compound  space group  functional  result
Mg$_{10}$Zn$_3$Ga$_3$  P$\bar{6}$2m, No. 189  DFT (r2SCAN)  nearest-neighbour bond length d(Mg–Ga) 2.76 Å; nearest-neighbour bond length d(Mg–Zn) 2.79 Å
CsRbCu2S2  P21/m  r2SCAN+rVV10  nearest-neighbour bond length d(Cu–S) 2.14 Å; nearest-neighbour bond length d(Rb–S) 3.32 Å; nearest-neighbour bond length d(Cs–S) 3.46 Å
PdAuAl  Cmcm, No. 63  DFT (r2SCAN)  nearest-neighbour bond length d(Pd–Al) 2.59 Å; nearest-neighbour bond length d(Au–Al) 2.63 Å
ordered Ba$_3$AuI$_{1.5}$Br$_{0.5}$  C2/m, No. 12  r2SCAN+rVV10  nearest-neighbour bond length d(Ba–Au) 3.23 Å; nearest-neighbour bond length d(Ba–Br) 3.37 Å; nearest-neighbour bond length d(Ba–I) 3.57 Å
Sr2Pt4Si3  I-4m2  DFT (r2SCAN)  nearest-neighbour bond length d(Pt–Si) 2.40 Å; nearest-neighbour bond length d(Sr–Si) 3.18 Å
TaV$_4$B$_6$  Cmmm, No. 65  DFT (r2SCAN)  d$_{NN}$(B–B) 1.78 Å; nearest-neighbour bond length d(V–B) 2.23 Å; nearest-neighbour bond length d(Ta–B) 2.35 Å
ZrTa$_3$N$_6$  P2$_1$/m, No. 11  DFT (r2SCAN)  nearest-neighbour bond length d(Ta–N) 2.02 Å; nearest-neighbour bond length d(Zr–N) 2.28 Å
Sr$_2$GaGe  Amm2, No. 38  DFT (r2SCAN)  nearest-neighbour bond length d(Ga–Ge) 2.64 Å; nearest-neighbour bond length d(Sr–Ge) 3.30 Å; nearest-neighbour bond length d(Sr–Ga) 3.31 Å